{"compound": "WCl adsorbed on W(110)", "method": "rev-vdW-DF2", "remark": "some starts fell apart, so it may be short-lived", "shortest bond from adsorbate W to surface W [Å]": 2.51, "length of the W–Cl bond in the adsorbed state [Å]": 2.29}
{"compound": "the Σ21 (111) twist grain boundary in rock-salt MgO", "method": "HSE06 hybrid DFT", "remark": "from thin grains and few k-points, so it can be tenths of an eV off; the two grains' band edges are offset, which narrows the gap", "theoretical band gap [eV]": 5.58, "E_HOMO − E_VBM,bulk [eV]": 0.02, "lowest unoccupied level relative to the bulk conduction band minimum [eV]": -0.07}
{"compound": "non-crystalline SiO2 with 4.1 surface OH groups per square nanometer", "system": "reaction PH2(tBu) → C4H10P* + H* (by P-H scission, with the H going to the surface's O, opening one of the surface's Si-O bonds; PH2(tBu) = (tert-butyl)phosphine), slab cell with a surface area of 1.45 nm²", "method": "r2SCAN+rVV10", "remark": "not checked against measurements; one patch of a glass that a learned potential made; the slab has a lower form", "E(adsorbed products) − E(separated reactants) [eV]": 0.43}
{"compound": "H interstitial in amorphous In-Zn-O (In:Zn = 2:1)", "system": "realization no. 3 of the 168-atom cell", "method": "HSE06 (relaxed in HSE06)", "remark": "a learned potential made the glass; not checked against measurements; the RPA puts such levels lower in energy", "energy below the CB edge at which the formation energies of the most stable +1 site and the most stable -1 site cross (hydride only for charge -1) [eV]": -1.38, "EC − ε(+1/-1) with each charge state at its lowest-energy site [eV]": -0.79}
{"compound": "cassiterite (SnO2)", "system": "substitutional antimony on the tin site, charge +1, atom: O with 1 Sb at 2.00 Å and 2 Sn at 2.11 Å, 2.0 Å from the defect", "method": "PBEsol ΔSCF on r2SCAN geometries", "remark": "such values missed their lab check", "ΔBE(O 1s) vs. defect-free bulk [eV]": 0.71}
{"compound": "free-standing (100) slab of tetragonal (P42/nmc) Hf0.5Zr0.5O2 with 12 cation layers", "system": "pristine surface, alternating planes of hafnium and zirconium, indexed using lattice parameters 3.6, 3.6 and 5.2 Å", "method": "r2SCAN+rVV10", "remark": "not checked against measurements; it may have no barrier to the lower form; only metastable; the k-mesh can miss a band edge", "electron affinity from the bulk band edge for the surface with the higher vacuum level [eV]": 2.24, "electron affinity from the bulk CBM at the surface with the lower vacuum level [eV]": 1.40}
{"compound": "one Re atom on a perfect GaS monolayer without a substrate", "method": "HSE06+rVV10 on r2SCAN+rVV10 geometries", "remark": "not checked against measurements; may not be converged; a trap on the path costs more to leave; the highest hop lies on one face, not in the crossing", "energy barrier for passing through the monolayer from the landing site [eV]": 0.05}
{"compound": "4H-SiC", "system": "vacancy–chlorine defect pair (V_Si–Cl_C), 4H host, Si-sublattice h site and C-sublattice k site, +2 charge state, spin-3/2, near-Cs symmetry", "method": "PBEsol on HSE06 geometries", "remark": "such values missed their lab check; a state with opposed spins is lower; the ground state is unsure; not corrected for spin contamination; values under 150 MHz may be the supercell's", "electron spin dipole-dipole part of the fine-structure parameter D [MHz]": 1090, "magnitude of the zero-field splitting parameter E (spin-spin contribution only) [MHz]": 3}
{"compound": "gaseous Pd(CO)", "system": "name: carbonylpalladium", "method": "ωB97M-V without VV10//ωB97X-D3(BJ)", "remark": "not checked against measurements", "α_iso (static, electronic) [Å3]": 6.41}
{"compound": "aqueous conversion of [Cu(C6H5O)(H2O)5]⁺ (octahedral, doublet, ligand bound by 1 phenolic O) to [Cu(C6H5O)(H2O)4]⁺ (square pyramidal, doublet, ligand bound by 1 phenolic O)", "system": "balanced by liquid water; ligand, in any protonation state: phenolate", "method": "LC-ωPBE-D3(BJ)/SMD//B3LYP-D4 with no outer waters", "remark": "not checked against measurements", "ΔG°(25 °C) [kJ/mol]": -5.1}
{"compound": "polar orthorhombic (Pca21) HfO2 with Ti on 12.5% of the cation sites", "system": "(001) film at 0% biaxial strain, one quasi-random Hf28Ti4O64 cell, single domain, axis 1 the long one and 3 along the polarization as counted from fluorite", "method": "r2SCAN+rVV10", "clamped-ion piezoelectric coefficient e33 [C/m2]": 0.65, "ion-relaxation contribution to e33 [C/m2]": -2.54, "elastic stiffness coefficient C33, clamped-ion contribution [GPa]": 456}
{"compound": "gas-phase dissociative electron attachment e⁻ + SiH3(iBu) → SiH2(iBu) + H⁻", "method": "PBE0-D3(BJ)//ωB97X-D3(BJ)", "remark": "not checked against measurements", "thermodynamic threshold energy at 0 K [eV]": 3.12}